At the revPBE level, an atomically thin sheet of ReSSe shows a near-Fermi-level density of states (DOS, window half-width ≈ 0.2 eV) of 0.914 states/eV per atom and a mean 2D Young's modulus of 55.76 N/m. At the WC level, BiNb2AsS4 (P-3m1) shows a near-Fermi-level density of states (DOS, window half-width ≈ 0.2 eV) of 0.292 states/eV per atom. At the GGA-PBE level, L12 MgAg3 shows a near-Fermi-level density of states (DOS, window half-width ≈ 0.2 eV) of 0.291 states/eV per atom, a mean Fermi velocity ⟨v_F⟩ of 12.76 10⁵ m/s, a VRH shear modulus G of 28.73 GPa, a Young's modulus E in the Hill approximation of 76.81 GPa, an elastic stiffness c11 of 98.59 GPa and an elastic stiffness c12 of 68.45 GPa. At the r2SCAN+rVV10 level, TiSnAs2Te2 (Imm2) shows a near-Fermi-level density of states (DOS, window half-width ≈ 0.2 eV) of 0.544 states/eV per atom. At the LAK level, cubic WRe (#221) (pressure: 16 GPa) shows a near-Fermi-level density of states (DOS, window half-width ≈ 0.2 eV) of 0.728 states/eV per atom. According to revTPSS, monoclinic AuAg3Sn4 (#12) (at the lattice parameters of AuCu3Sn4) has a near-Fermi-level density of states (DOS, window half-width ≈ 0.2 eV) of 0.287 states/eV per atom. At the revPBE level, tetragonal divanadium nitride (V2N) (#141) (shear strain of +3.38% between the [110] and [001] directions) shows a near-Fermi-level density of states (DOS, window half-width ≈ 0.2 eV) of 0.878 states/eV per atom. At the SCAN level, C15 ScAl2 (Fd-3m) shows a near-Fermi-level density of states (DOS, window half-width ≈ 0.2 eV) of 0.556 states/eV per atom. At the r²SCAN level, monoclinic Fe5Ni2Pt (#6) (pressure: 6 GPa) shows a near-Fermi-level density of states (DOS, window half-width ≈ 0.2 eV) of 0.786 states/eV per atom, a spin polarisation near the Fermi level of -67.73 % and a largest local spin magnetic moment μ_spin of 2.936 μ_B. According to r2SCAN+D4, La3Si2 (P4/mbm) (at 4 GPa) has a near-Fermi-level density of states (DOS, window half-width ≈ 0.2 eV) of 0.993 states/eV per atom. At the r²SCAN level, tetragonal CaFeCoP2 (#119) shows a near-Fermi-level density of states (DOS, window half-width ≈ 0.2 eV) of 0.411 states/eV per atom. At the GGA-PBEsol level, bcc gold shows a near-Fermi-level density of states (DOS, window half-width ≈ 0.2 eV) of 0.281 states/eV per atom, a mean Fermi velocity ⟨v_F⟩ of 14.03 10⁵ m/s, an elastic stiffness c11 of 165.4 GPa, an elastic stiffness c12 of 175.4 GPa and an elastic stiffness c44 of 70.75 GPa. According to GGA-PBE, monoclinic AlAg (#12) (at the lattice parameters of AlCu) has a near-Fermi-level density of states (DOS, window half-width ≈ 0.2 eV) of 0.174 states/eV per atom. At the r²SCAN level, a sheet of WPI shows a near-Fermi-level density of states (DOS, window half-width ≈ 0.2 eV) of 0.569 states/eV per atom. According to PBE+D3(BJ), orthorhombic AgSbPCl (#38) (pressure: 3 GPa) has a near-Fermi-level density of states (DOS, window half-width ≈ 0.2 eV) of 0.189 states/eV per atom. According to WC, cubic Pt3Hg (#221) (+1.6% equibiaxial strain in (111)) has a near-Fermi-level density of states (DOS, window half-width ≈ 0.2 eV) of 0.990 states/eV per atom and a mean Fermi velocity ⟨v_F⟩ of 3.841 10⁵ m/s. At the MS2 level, orthorhombic TiNbO4 (#65) shows a near-Fermi-level density of states (DOS, window half-width ≈ 0.2 eV) of 0.543 states/eV per atom. At the PW91 level, hexagonal CuTlO2 (#194) (pressure: 12 GPa) (remark: doubtful) shows a near-Fermi-level density of states (DOS, window half-width ≈ 0.2 eV) of 0.213 states/eV per atom. According to RPBE, NiAs-type molybdenum mononitride (#194) (uniaxial strain ∥ [1-100]: -2%) (remark: doubtful: the k-mesh, or the interpolation on it, may be too coarse) has a near-Fermi-level density of states (DOS, window half-width ≈ 0.2 eV) of 0.480 states/eV per atom and a mean Fermi velocity ⟨v_F⟩ of 6.829 10⁵ m/s. At the r²SCAN level, hexagonal YPdAl (#189) (-3% equibiaxial strain in (11-20)) shows a near-Fermi-level density of states (DOS, window half-width ≈ 0.2 eV) of 0.657 states/eV per atom. At the WC level, hexagonal Ni2AsBr (#187) (pressure: 5 GPa) shows a near-Fermi-level density of states (DOS, window half-width ≈ 0.2 eV) of 0.547 states/eV per atom and a mean Fermi velocity ⟨v_F⟩ of 3.922 10⁵ m/s. At the LAK level, rock-salt TaC (Fm-3m) shows a near-Fermi-level density of states (DOS, window half-width ≈ 0.2 eV) of 0.289 states/eV per atom and a mean Fermi velocity ⟨v_F⟩ of 10.47 10⁵ m/s. According to GGA-PBE, rock salt titanium mononitride (+2.25% biaxial (001) strain at constant perpendicular cell length) has a near-Fermi-level density of states (DOS, window half-width ≈ 0.2 eV) of 0.455 states/eV per atom, a mean Fermi velocity ⟨v_F⟩ of 6.631 10⁵ m/s, an E_strain of 19.14 meV per atom and an average in-plane stress (tensile positive) of 13.65 GPa. At the r²SCAN level, antiperovskite Fe3ZnC (+0.8% equibiaxial strain in (001)) shows a near-Fermi-level density of states (DOS, window half-width ≈ 0.2 eV) of 0.779 states/eV per atom, a spin polarisation near the Fermi level of -61.69 % and a largest local spin magnetic moment μ_spin of 2.462 μ_B.